Calculated properties

We ran DFT-r2SCAN on rhombohedral La3Zn2Al7 [R-3m] and found that its interband ε2 (3 eV) is 17 and its interband ε2 (5 eV) is 8.1. When orthorhombic SrPdZn2Ga [Imm2] is calculated with DFT-r2SCAN, the interband ε2 (0.5 eV) is 38, the interband ε2 (0.75 eV) is 44, the interband ε2 (1 eV) is 32, the interband ε2 (1.25 eV) is 29, the interband ε2 (1.5 eV) is 23 and the interband ε2 (2 eV) is 13. We ran DFT-r2SCAN on trigonal Zn6Ga8Al [P-31m] and found that its interband ε2 (0.5 eV) is 131, its interband ε2 (0.75 eV) is 70, its interband ε2 (1 eV) is 62, its interband ε2 (1.25 eV) is 43, its interband ε2 (1.5 eV) is 33 and its interband ε2 (2 eV) is 25. When orthorhombic Hf3RhCu2 [Cmmm] is calculated with DFT-r2SCAN, the interband ε2 (0.5 eV) is 63, the interband ε2 (0.75 eV) is 64, the interband ε2 (1 eV) is 53, the interband ε2 (1.25 eV) is 28, the interband ε2 (1.5 eV) is 22 and the interband ε2 (2 eV) is 14. When Ca2RuPdSn4 [Amm2] is calculated with DFT-r2SCAN, the interband ε2 (0.5 eV) is 59, the interband ε2 (0.75 eV) is 35, the interband ε2 (1 eV) is 25, the interband ε2 (1.25 eV) is 22, the interband ε2 (1.5 eV) is 16 and the interband ε2 (2 eV) is 15. When triclinic In2TaF8 [P-1] is calculated with r2SCAN+rVV10, the interband ε2 (3 eV) is 0.59 and the interband ε2 (5 eV) is 1.2. We ran DFT-r2SCAN on MnFeIr2 [P4/mmm] and found that its interband ε2 (3 eV) is 24 and its interband ε2 (5 eV) is 8.5. We ran DFT-r2SCAN on body-centered cubic Mo and found that its interband ε2 (3 eV) is 25 and its interband ε2 (5 eV) is 19. When cubic BaCa3Cu [Pm-3m] is calculated with DFT-r2SCAN, the interband ε2 (3 eV) is 3.3 and the interband ε2 (5 eV) is 2.7. We ran DFT-r2SCAN on tetragonal Sc2TaAg [P4/mmm] and found that its interband ε2 (0.5 eV) is 53, its interband ε2 (0.75 eV) is 35, its interband ε2 (1 eV) is 32, its interband ε2 (1.25 eV) is 35, its interband ε2 (1.5 eV) is 28 and its interband ε2 (2 eV) is 18. We ran DFT-r2SCAN on Fe3Si [Immm] and found that its interband ε2 (3 eV) is 12 and its interband ε2 (5 eV) is 7.6. When tetragonal ScHfFeCo [P4mm] is calculated with DFT-r2SCAN, the interband ε2 (0.5 eV) is 24, the interband ε2 (0.75 eV) is 26, the interband ε2 (1 eV) is 26, the interband ε2 (1.25 eV) is 21, the interband ε2 (1.5 eV) is 23 and the interband ε2 (2 eV) is 20.